Calculated properties

Compound  Symmetry  Case  Functional  Remark  Result
MFM capacitor at 0 V (ferroelectric: Pca21 Hf$_{0.5}$Zr$_{0.5}$O$_2$ (111), both electrodes: Ir (111))  -  6 cation planes thick, ordered alloy, fcc Ir strained to fit the film, abrupt single-domain model, polarization counted from cubic fluorite, with 1/2 O removed and 1/2 F added for each outermost cation at its top interface, polarized toward the top interface  TASK on r²SCAN+rVV10 geometries  not checked against measurements  top-contact Schottky barrier for electrons minus that of the stoichiometric contact -0.25 eV
ordered Sc$_{0.125}$Al$_{0.875}$N  #8  substitutional Ca on the Al site (Ca$_{Al}$), an ordered alloy, on the 2a site with 4 N neighbours at a mean 1.91 Å  DD-RSH-CAM  a charge may not be stable; this method missed its lab check  (0/+) charge transition level above the VBM 1.04 eV; (0/+) charge transition level below the CBM 4.96 eV